DFT results

[DFT-r2SCAN] a-InZnO (In:Zn = 1:1), In atom (bonded to 5 O; 3.81 Å from the defect) at an O vacancy with one H 2.3 Å away (charge -1; as H on metal; the missing O was bonded to 1 In and 3 Zn; the metals nearest to the vacant site are In at 1.5 Å, Zn at 1.7 Å, Zn at 1.9 Å, Zn at 2.4 Å and Zn at 3.4 Å) (remark: such values missed their lab check, which had only other elements; a learned potential made the glass; it may ionize in a larger cell; metals trap two of the electrons, and in HSE06 such forms are almost never as stable as charge +1): quadrupole coupling constant C_Q of ¹¹⁵In = -128 MHz, EFG tensor asymmetry = 0.67
[DFT-r2SCAN] a-InZnO (In:Zn = 5:1), In atom (bonded to 5 O; 2.83 Å from the defect) at interstitial H (charge -1; as a hydroxyl; nearest metals In at 2.6 Å, In at 2.8 Å, In at 2.8 Å, In at 2.8 Å and In at 2.8 Å) (remark: such values missed their lab check, which had only other elements; a learned potential made the glass; it may ionize in a larger cell; metals trap two of the electrons, and in HSE06 such forms are almost never as stable as charge +1; includes a lasting rearrangement of the glass; the sign means little, as η is near 1): quadrupole coupling constant C_Q of ¹¹⁵In = -147 MHz, EFG tensor asymmetry = 0.95
[LAK on r2SCAN geometries] amorphous In2O3, In atom (bonded to 5 O at 2.03 to 2.31 Å), defect-free, quenched sample 6 (remark: such values missed their lab check, which had only other elements; a learned potential made the glass; the sign means little, as η is near 1): quadrupole coupling constant C_Q of ¹¹⁵In = -161 MHz
[HSE06 on r2SCAN geometries] a-InGaO (In:Ga = 1:2), In atom (bonded to 5 O; 3.93 Å from the defect) at an O vacancy (charge +2; the missing O was bonded to 1 In and 2 Ga; nearest metals Ga at 2.1 Å, In at 2.1 Å, Ga at 2.2 Å, Ga at 2.6 Å and Ga at 3.4 Å) (remark: such values missed their lab check, which had only other elements; a learned potential made the glass): quadrupole coupling constant C_Q of ¹¹⁵In = -243 MHz